Crystal	Symmetry	Functional	Result	observed
tetragonal NbZr2Hf2N5	I4/mmm	PET-OMat-S (machine-learned potential)	Voigt–Reuss–Hill shear modulus 125.1 GPa; Young's modulus E in the Hill approximation 323.1 GPa; elastic stiffness coefficient c11 430.7 GPa; elastic stiffness coefficient c12 225.6 GPa; elastic stiffness coefficient c13 134.3 GPa; elastic stiffness coefficient c33 477.0 GPa	-
ZnPtP2	R3m	PET-OMat-S (machine-learned potential)	Voigt–Reuss–Hill shear modulus 9.54 GPa; Young's modulus E in the Hill approximation 27.64 GPa; elastic stiffness coefficient c11 120.9 GPa; elastic stiffness coefficient c12 101.1 GPa; elastic stiffness coefficient c13 64.06 GPa; elastic stiffness coefficient c33 108.7 GPa	-
Si5C3	P-43m	LDA	Voigt–Reuss–Hill shear modulus 127.6 GPa; Young's modulus E in the Hill approximation 307.0 GPa; elastic stiffness coefficient c11 298.7 GPa; elastic stiffness coefficient c12 108.8 GPa; elastic stiffness coefficient c44 155.6 GPa	-
rhombohedral MgPbSeTe	R3m	PET-MAD-S 1.6 (machine-learned potential)	Voigt–Reuss–Hill shear modulus 23.94 GPa; Young's modulus E in the Hill approximation 61.27 GPa; elastic stiffness coefficient c11 77.75 GPa; elastic stiffness coefficient c12 31.92 GPa; elastic stiffness coefficient c13 31.22 GPa; elastic stiffness coefficient c33 73.38 GPa	-
monoclinic Ta6CN2	C2/m	PET-OMat-S (machine-learned potential)	Voigt–Reuss–Hill shear modulus 103.0 GPa; Young's modulus E in the Hill approximation 272.1 GPa; Poisson's ratio (Voigt–Reuss–Hill average) 0.320; isotropic aggregate V_P 5.062 km/s; transverse sound velocity v_t of the polycrystalline aggregate 2.603 km/s; Debye temperature Θ_D from the average sound velocity 363.1 K	-
TiGeO4	Cmmm	MACE-MPA-0 (machine-learned potential)	Voigt–Reuss–Hill shear modulus 111.4 GPa; Young's modulus E in the Hill approximation 279.2 GPa; Poisson's ratio (Voigt–Reuss–Hill average) 0.253; isotropic aggregate V_P 8.211 km/s; transverse sound velocity v_t of the polycrystalline aggregate 4.720 km/s; Debye temperature Θ_D from the average sound velocity 719.4 K	-
tetragonal GeAlAsSe	P4/mmm	PET-OMat-S (machine-learned potential)	Voigt–Reuss–Hill shear modulus 42.41 GPa; Young's modulus E in the Hill approximation 106.1 GPa; elastic stiffness coefficient c11 131.0 GPa; elastic stiffness coefficient c12 58.10 GPa; elastic stiffness coefficient c13 27.59 GPa; elastic stiffness coefficient c33 150.9 GPa	-
fluorite-type BaF2	-	PET-MAD-S 1.6 (machine-learned potential)	Voigt–Reuss–Hill shear modulus 28.36 GPa; Young's modulus E in the Hill approximation 73.67 GPa; elastic stiffness coefficient c11 95.35 GPa; elastic stiffness coefficient c12 43.86 GPa; elastic stiffness coefficient c44 30.25 GPa; Poisson's ratio (Voigt–Reuss–Hill average) 0.299	shear modulus 25.1 GPa (fluorite), Young's modulus 65.6 GPa (295 K, Hill average of single-crystal elastic constants), C11 90.1 GPa (fluorite, single crystal), C12 41 GPa (293 K), C44 25.68 GPa (single crystal, 298 K), Poisson's ratio 0.307 (298 K, Hill average of single-crystal elastic constants)
trigonal In4Te2SeS	P3m1	SevenNet-l3i5+D3(BJ) (machine-learned potential)	Voigt–Reuss–Hill shear modulus 9.91 GPa; Young's modulus E in the Hill approximation 26.56 GPa; elastic stiffness coefficient c11 50.14 GPa; elastic stiffness coefficient c12 25.61 GPa; elastic stiffness coefficient c13 17.65 GPa; elastic stiffness coefficient c33 34.59 GPa	-
trigonal CrMo3N4	P-3m1	MACE-MPA-0 (machine-learned potential)	Voigt–Reuss–Hill shear modulus 191.8 GPa; Young's modulus E in the Hill approximation 498.1 GPa; elastic stiffness coefficient c11 638.5 GPa; elastic stiffness coefficient c12 280.4 GPa; elastic stiffness coefficient c13 276.6 GPa; elastic stiffness coefficient c33 772.1 GPa	-
rhombohedral Al5P4As	R3m	GFN1-xTB (tight binding)	Voigt–Reuss–Hill shear modulus 35.92 GPa; Young's modulus E in the Hill approximation 91.85 GPa; elastic stiffness coefficient c11 124.8 GPa; elastic stiffness coefficient c12 45.24 GPa; elastic stiffness coefficient c13 37.11 GPa; elastic stiffness coefficient c33 133.5 GPa	-
PbSi5C3Ge3	Cm	SevenNet-0 (machine-learned potential)	Voigt–Reuss–Hill shear modulus 25.89 GPa; Young's modulus E in the Hill approximation 70.88 GPa; Poisson's ratio (Voigt–Reuss–Hill average) 0.369; isotropic aggregate V_P 4.926 km/s; transverse sound velocity v_t of the polycrystalline aggregate 2.244 km/s; Debye temperature Θ_D from the average sound velocity 297.7 K	-